Calculations on Cu6Au5Ga in Cmmm with DFT (r2SCAN) yield an average QTAIM charge of Cu of 0.29 e, an average QTAIM charge of Au of -0.43 e and an average QTAIM charge of Ga of 0.45 e. With DFT (r2SCAN), we obtain for La5Ir2O12 in C2/m an average iridium spin moment with its induced spin polarisation included of 1.3 μ_B. With r2SCAN+U+rVV10, we obtain for RbCdCo2Br8 in R-3 a magnetic moment of 0.00 μ_B/atom. With DFT (r2SCAN), we obtain for Li2AgP2O7 in C2/c a m*_DOS (electrons) of 10 m_e, a conduction-band effective DOS at room temperature of 8.2e+20 cm⁻³, an energy offset of the next same-spin conduction band of 3.46 eV, a hole effective mass m_p* of 21 m_e, an effective hole mass for density of states calculations of 12 m_e and a N_v at room temperature of 1.1e+21 cm⁻³. With hybrid DFT (HSE06), we obtain for K2PtU3O12 in R-3m a theoretical direct band gap of 2.98 eV, a theoretical fundamental gap including spin–orbit effects of 2.77 eV and a theoretical min. direct gap (incl. SOC) of 2.77 eV. Calculations on MgZrPt in Pnma with DFT (r2SCAN) yield a L* of 80, an a* of 0.00, a CIE 1976 b* coordinate of 6 and a CIE 1976 a,b chroma of 6. With r2SCAN+U, we obtain for LiUCl5 in C2/c a N_v at room temperature of 3.2e+20 cm⁻³, a ΔE to next VB (same spin) of 0.01 eV and a magnitude of the VBM offset between spin channels of 1.30 eV. With r2SCAN+rVV10, we obtain for K2Sc2TeS6 in C2/m a B_0 of 42 GPa.